Calculated properties

amorphous phase of InGaZnO4 (3 K/ps quench), Zn atom (bonded to 4 O at 1.91 to 2.24 Å), quenched, defect-free, sample ID 3 | r²SCAN with semicore states (remark: such values missed their lab check; a learned potential made the glass; the sign means little, as η is near 1) | zinc-67 quadrupolar coupling C_Q -33.6 MHz
amorphous In-Ga-Zn oxide (In:Ga:Zn = 1:1:4), Zn atom (bonded to 4 O; 2.40 Å from the defect) at an O vacancy (charge +2; the missing O was bonded to 1 In and 3 Zn; nearest metals Zn at 2.4 Å, Zn at 2.4 Å, Zn at 2.4 Å, In at 2.6 Å and Zn at 3.1 Å) | r2SCAN (remark: such values missed their lab check; a learned potential made the glass; includes a lasting rearrangement of the glass) | zinc-67 quadrupolar coupling C_Q 25.9 MHz | EFG tensor asymmetry 0.43
amorphous mixed oxide of indium, gallium and zinc in the atomic proportions 2:1:2, Zn atom (bonded to 4 O; 3.57 Å from the defect) at an O vacancy (charge 0; the missing O was bonded to 2 In and 2 Zn; nearest metals Zn at 1.8 Å, In at 1.9 Å, Zn at 2.2 Å, In at 2.5 Å and In at 2.9 Å) | LAK on r²SCAN geometries (remark: such values missed their lab check; a learned potential made the glass; it may ionize in a larger cell) | zinc-67 quadrupolar coupling C_Q 26.5 MHz
non-crystalline In-Zn oxide of metal composition In:Zn = 1:3, Zn atom (bonded to 4 O; 2.49 Å from the defect) at interstitial H (charge -1; as a hydroxyl; nearest metals Zn at 2.3 Å, Zn at 2.3 Å, Zn at 2.4 Å, Zn at 2.5 Å and Zn at 2.7 Å) | LAK on r²SCAN geometries (remark: such values missed their lab check; a learned potential made the glass; it may ionize in a larger cell; metals trap two of the electrons, and in HSE06 such forms are almost never as stable as charge +1; includes a lasting rearrangement of the glass) | zinc-67 quadrupolar coupling C_Q 13.5 MHz
amorphous mixed oxide of indium, gallium and zinc in the atomic proportions 4:2:3, Zn atom (neighbours O at 1.90, 2.00, 2.02 and 2.05 Å; nearest metal Zn at 2.91 Å; 2.43 Å from the defect) at interstitial H (charge +1; as a hydroxyl; nearest metals Zn at 2.3 Å, Zn at 2.4 Å, Zn at 2.8 Å, In at 2.9 Å and Zn at 2.9 Å) | r2SCAN (remark: such values missed their lab check; a learned potential made the glass) | zinc-67 quadrupolar coupling C_Q 20.6 MHz | EFG tensor asymmetry 0.54
amorphous In-Zn oxide (In:Zn = 1:2), Zn atom (bonded to 4 O; 2.77 Å from the defect) at interstitial H (charge +1; as a hydroxyl; nearest metals Zn at 2.4 Å, Zn at 2.6 Å, Zn at 2.6 Å, In at 2.7 Å and Zn at 2.8 Å) | LAK on r²SCAN geometries (remark: such values missed their lab check; a learned potential made the glass) | zinc-67 quadrupolar coupling C_Q 29.7 MHz
amorphous mixed oxide of indium, gallium and zinc in the atomic proportions 1:1:2, Zn atom (bonded to 4 O at 1.92 to 2.14 Å), quenched, defect-free, sample ID 2 | r²SCAN with semicore states (remark: such values missed their lab check; a learned potential made the glass) | zinc-67 quadrupolar coupling C_Q 31.0 MHz
amorphous mixed oxide of indium, gallium and zinc in the atomic proportions 1:3:2, Zn atom (bonded to 4 O at 1.88 to 2.04 Å), quenched, defect-free, sample ID 4 | LAK on r²SCAN geometries (remark: such values missed their lab check; a learned potential made the glass) | zinc-67 quadrupolar coupling C_Q -23.8 MHz
non-crystalline Ga-Zn oxide of metal composition Ga:Zn = 1:2, Zn atom (bonded to 4 O; 2.48 Å from the defect) at interstitial H (charge +1; as a hydroxyl; nearest metals Zn at 2.5 Å, Zn at 2.7 Å, Zn at 2.8 Å, Ga at 2.8 Å and Ga at 3.1 Å) | HSE06 on r²SCAN geometries (remark: such values missed their lab check; a learned potential made the glass; includes a lasting rearrangement of the glass) | zinc-67 quadrupolar coupling C_Q 16.3 MHz